Computed values

SrCaHf₃O₈ [Cm]; GGA-PBEsol; shear modulus (VRH average) 51.28 GPa; VRH Young's modulus 134.5 GPa; maximum phonon frequency at Γ (simulation cell) 648.4 1/cm; ΔE_mix vs. C2/m Ca₂Hf₃O₈ and C2/m Sr₂Hf₃O₈ 4.007 meV per atom; Hill-averaged Poisson ratio 0.311; longitudinal wave velocity of the polycrystalline aggregate 5.167 km/s